Calculated properties

r2SCAN predicts that tetragonal Ni11Sb [P4/nmm, no. 129] has a mass density of 8.76 g cm⁻³, an E_compound − E_competing phases of 47 meV atom⁻¹, a crystal binding energy relative to isolated atoms of 4.47 eV/atom and a density of states at the Fermi level of 1.13 per eV per atom.
PBEsol gives NbVCo [Imma] a bulk modulus K of 229 GPa.
r2SCAN predicts that Ga2HfTaN5 [Pm] has a net magnetization of 0.00 μB/atom.
r2SCAN+U predicts that rhombohedral LiV5O7F [R3m, no. 160] has a bulk modulus K of 152 GPa.
r2SCAN gives trigonal AlGe [P-3m1, no. 164] a V/N of 24.0 Å³ per atom.
r2SCAN predicts that the (101) surface of orthorhombic Cs2LaF5 [Pnma, no. 62] has a surface energy of 0.19 J/m^2.
DD-r2SCANH with r2SCAN's spin-orbit coupling predicts that monoclinic Ag26W7O34 [P2, no. 3] has a computed bandgap energy of 1.72 eV.
Measurements on PdH (Fm-3m) find a cohesive energy of 3.29 eV per atom. r2SCAN+rVV10 gives zincblende palladium monohydride a mass density of 9.71 g cm⁻³, an E_compound − E_competing phases of -33 meV atom⁻¹, a crystal binding energy relative to isolated atoms of 3.51 eV/atom and a density of states at the Fermi level of 0.22 per eV per atom.
r2SCAN predicts that monoclinic YIrWO6 [P2_1/c, no. 14] (spin polarization neglected) has an E_f of -2.32 eV/atom.
r2SCAN predicts that tetragonal Sr3IrO5 [P4/mbm, no. 127] has a mass density of 6.69 g cm⁻³, an E_compound − E_competing phases of 30 meV atom⁻¹ and a crystal binding energy relative to isolated atoms of 5.32 eV/atom.
r2SCAN+rVV10 gives orthorhombic Ge2Te [Cmcm, no. 63] an elastic shear modulus of 21 GPa and an elastic modulus (E) of 53 GPa.
r2SCAN+U+rVV10 predicts that triclinic Cu7Ni2H6Si12CO38 [P-1, no. 2] has an E_f of -2.13 eV/atom.
r2SCAN gives tetragonal V4MnFe2 [I4/mmm, no. 139] a mass density of 6.99 g cm⁻³, an E_compound − E_competing phases of 15 meV atom⁻¹, a crystal binding energy relative to isolated atoms of 4.58 eV/atom and a density of states at the Fermi level of 0.64 per eV per atom.
r2SCAN+U gives rhombohedral Na2Ti4OsVO14 [R3m, no. 160] a net magnetization of 0.00 μB/atom.
r2SCAN gives the (103) surface of tetragonal Ni2Pd3 [I4/mmm, no. 139] a surface energy of 1.79 J/m^2.
r2SCAN+U gives rhombohedral CdGaMoO4 [R3m, no. 160] (remark: the magnetic order is undecided) a site magnetic moment (max.) of 1.85 μB, a net magnetization of 0.40 T and an energetic preference for ferromagnetism over the lowest-lying alternative ordering of -0.1 meV per magnetic atom.